formula & space group & case & functional & result \\
\hline
Ti9Be4C9 & R-3m, No. 166 & - & DFT (r2SCAN) & formation energy -0.8 eV/atom \\
AuRe8Te8Se8Cl31 & P1, No. 1 & - & HSE06+D3 & calculated band gap 2.9 eV \\
Mo3SeF24 & R-3, No. 148 & - & a learned potential, harmonic, on a structure that the potential relaxed and DFT didn't & lowest optical phonon at Γ (negative if imaginary) by a learned potential -6 cm⁻¹; highest phonon at Γ without the LO shift by a learned potential 792 cm⁻¹; lowest phonon among the waves that double the cell (negative if imaginary) by a learned potential -36 cm⁻¹; most imaginary phonon (negative, or 0 if there is none) by a learned potential -36 cm⁻¹; top of the phonon spectrum by a learned potential 809 cm⁻¹ \\
Cr2GeSb4O13 & Cc, No. 9 & - & r2SCAN+U & net magnetic moment 0.1 μB/atom \\
SrGe & P212121, No. 19 & (101) slab & DFT (r2SCAN) & surface energy 0.6 J/m2 \\
Si5O(AsO4)6 & R-3, No. 148 & - & DFT (r2SCAN) & electronic permittivity by r2SCAN 2.70 \\
MgTiMo(PO4)3 & R3c & - & r2SCAN+U+rVV10 & bulk modulus 133 GPa \\
MgAl6SiAs8 & Pmn21, No. 31 & - & hybrid DFT (HSE06) & calculated band gap 1.9 eV \\
Li2Mg3Ge2Se8 & P-4, No. 81 & - & derived from HSE06, and from the study of doping limits (r2SCAN, against HSE06's band edges) & span between the two doping limits 0.50 eV \\
Pb7PtAl16Se16S16 & C2 & - & HSEsol & density 4.78 g/cm³ \\
ScPt2 & I41/amd, No. 141 & (116) slab & DFT (r2SCAN) & work function 4.4 eV \\
TiTaIr2 & P4/mmm, No. 123 & (311) slab & DFT (r2SCAN) & surface energy 2.5 J/m2 \\
HfTi2Sn3B2O9N2 & P312, No. 149 & (11-20) slab & DFT (r2SCAN) & surface energy 1.1 J/m2 \\
MgSeO3 & C2/c, No. 15 & - & DFT (r2SCAN) & volume 14 Å³/atom \\
Mo2Tc2C3 & P63/mmc & (0001) surface & DFT (PBEsol) & work function 4.5 eV \\
K2Nb5O9 & P4/mmm, No. 123 & - & DFT (r2SCAN) & formation energy -2.6 eV/atom \\